1. clean (111) surface of palladium, B atom (in B2H5; bonded to 3 H and B, and to 2 Pd of the surface; one of 2 alike) of reacted B2H6 (split into B2H5 (on Pd) and H (on Pd)), coverage 0.95 per nm²: r2SCAN+rVV10 (remark: other products may be lower) minimum B–H bond length 1.21 Å, longest B–H bond length 1.33 Å, r(B-B) 1.87 Å, d<sub>min</sub>(B_ads–Pd_surf) 2.16 Å, maximum bond length r<sub>max</sub>(B–Pd_surf) 2.22 Å, height relative to the topmost heavy atom of the surface before adsorption 1.7 Å